Compound; System; Theory; Remark; Result
F on O's site in a stack of amorphous HfO2 between TiN(001) electrodes with 5.2 more O per nm²; distance to the outermost electrode plane 5.2 Å, interface 1, in am-HfO2, coordination 3 Hf, sheet density 8.6×10¹³ cm⁻²; LAK; "one site in one model; not checked against measurements"; E^f at EF of the metal electrode, vs. F2 and O2 molecules -1.06 eV
interstitial F in the stack Mo(110)/amorphous SiO2/Mo(110), with 1.8 additional O/nm²; 5.7 Å off the electrode's outermost plane at interface 1, located in a-SiO2, 8.9×10¹³ per cm²; HSE06; "one site in one model; includes a wider rearrangement of the stack; only one void was searched; not checked against measurements"; E^f at EF of the metal electrode, vs. F2 molecules -4.19 eV
La on Hf's site in a stack of amorphous HfO2 between Pt(111) electrodes; 8.9 Å from the electrode's outer plane at interface 2, in the amorphous HfO2, at a site bonded to 7 O, 9.9×10¹³ per cm²; r2SCAN; "one site in one model; includes a wider rearrangement of the stack; not checked against measurements"; defect formation energy at the Fermi energy of the electrode relative to double-hcp lanthanum and hcp hafnium 0.06 eV
interstitial F in a stack of monoclinic ZrO2(010) between TiN(001) electrodes; 1.9 Å from the electrode's outer plane at interface 1, 9.2×10¹³ per cm²; HSE06; "one site in one model; the defect moves or rebonds away from this site; not checked against measurements"; E^f at EF of the metal electrode, vs. F2 molecules -4.92 eV
N on O's site in a stack of amorphous HfO2 between TaN(001) electrodes with 4.8 more O per nm²; 9.0 Å from the electrode's outer plane at interface 1, in the amorphous HfO2, at a site bonded to 3 Hf, 8.0×10¹³ per cm²; LAK; "one site in one model; not checked against measurements"; E^f at EF of the metal electrode, vs. N2 and O2 molecules 3.57 eV
interstitial O in the stack Ru(0001)/amorphous SiO2/Ru(0001), with 1.1 additional O/nm²; at interface 1, 1.2 Å away from the last atomic plane of the electrode, 10.5×10¹³ cm⁻²; LAK; "one site in one model; only metastable here; only one void was searched; not checked against measurements"; E^f at EF of the metal electrode, vs. O2 molecules -2.85 eV
O vacancy in an W(110)-electrode stack of amorphous Al2O3 holding 6.2 more O per nm²; distance to the outermost electrode plane 3.6 Å, interface 2, in am-Al2O3, coordination 3 Al, sheet density 8.8×10¹³ cm⁻²; HSE06; "one site in one model; only metastable here; not checked against measurements"; "E^f at EF of the metal electrode, vs. O2 molecules 6.60 eV; O scavenging energy, site to electrode interstitial (negative if favorable) 7.36 eV; O transfer energy from this site to the nearer interface (negative = favourable) 2.71 eV"
F on O's site in a stack of amorphous HfO2 and amorphous SiO2 between TiN(001) electrodes with 1.7 more O per nm²; 2.1 Å from the electrode's outer plane at interface 1 (with the amorphous HfO2), at a site bonded to 2 Hf + 1 Ti, 8.6×10¹³ per cm²; HSE06; "one site in one model; not checked against measurements"; E^f at EF of the metal electrode, vs. F2 and O2 molecules 0.38 eV
interstitial chlorine in a stack of amorphous Al2O3 sandwiched between Mo(110) electrodes; at interface 1, 2.6 Å away from the last atomic plane of the electrode, 8.9×10¹³ cm⁻²; PBEsol; "one site in one model; not checked against measurements"; E^f at EF of the metal electrode, vs. Cl2 molecules -1.85 eV
Al_Zr in TiN(111)/o-Hf0.5Zr0.5O2/TiN(111) (O excess of 5.6 nm⁻²); 7-fold O-coordinated site in o-Hf0.5Zr0.5O2, 5.4 Å from the outer electrode plane at interface 1, 6.3×10¹³ cm⁻²; r2SCAN; "one site in one model; not checked against measurements"; formation energy with EF pinned to the electrode's Fermi level, against fcc Al and hcp Zr 1.31 eV
a Ti vacancy in a stack of monoclinic HfO2(001) between Ti3AlC(001) electrodes; in the electrode's outer plane at interface 1, at a site bonded to 4 Al + 1 C + 1 O, 7.5×10¹³ per cm²; HSE06; "one site in one model; includes another atom's leaving its site; run without spin; a hybrid's energy for a metal is a doubtful reference; not checked against measurements"; formation energy at the electrode's Fermi level (against hcp Ti) 2.92 eV
O_i in an a-Al2O3 stack with TaN(001) electrodes on both sides; at interface 2, 1.8 Å away from the last atomic plane of the electrode, 8.0×10¹³ cm⁻²; LAK; "one site in one model; not checked against measurements"; E^f at EF of the metal electrode, vs. O2 molecules -5.51 eV